{"compound": "RuFe(110) slab", "space_group": "Pm-3m", "system": "6.3 Å thick layer", "method": "MACE-MPA-0 (machine-learned potential)", "surface energy [J/m2]": 2.17}
{"compound": "SnGeO4", "space_group": "Cmmm", "method": "PBE0@PBE", "calculated smallest direct gap [eV]": 3.156}